DFT results

[r²SCAN+rVV10] (101) surface of α-cristobalite SiO2 with 4.9 Q³ silanols/nm², band of the torsion of OH bonded to Hf (one mode per cell) at the reacting site before the step Hf-O-H* + Hf(NMe2)4 → Hf-O-Hf(NMe2)3* + HNMe2 (earlier: HfCl4 binds at O-H and loses Cl as HCl, then H2O replaces the grafted group's Cl with OH, releasing HCl (three times)), lateral cell size 1.6 nm² (remark: less sure, as it couples to atoms that were held): relative contribution of the named vibration to the band = 76 %
[r²SCAN+rVV10] (0001)-oriented α-Al2O3 with a hydroxylated surface (15.3 bridging OH sites/nm²), band of the Al-O stretch of OH bonded to two Al and Hf (mixed with the motion of the slab's own bonds; antisymmetric Al-O stretch of OH bonded to two Al; the lower in wavenumber of 2 such; one mode per cell) at the reacting site before the step O-H* + (O)2HfCl2* → (O)3HfCl* + HCl (earlier: HfCl4 binds at O-H and loses Cl as HCl, then the grafted group loses Cl as HCl to another O-H), lateral cell size 1.4 nm² (remark: less sure, as it couples to atoms that were held): relative contribution of the named vibration to the band = 23 %
[r²SCAN+rVV10] bare Ru(0001) surface, band of the skeletal bend at N bonded to two C and two Ru (mixed with the antisymmetric Ru-N stretch of N bonded to two C and two Ru; skeletal bend at Ru bonded to N and 9 Ru; the lower in wavenumber of 2 such; one mode per cell) at the reacting site after the step SiMe3* → SiMe2* + Me* (earlier: SiMe3(NMe2) dissociates at its bond to NMe2), lateral cell size 1.0 nm² (remark: the product may have lower forms): relative contribution of the named vibration to the band = 39 %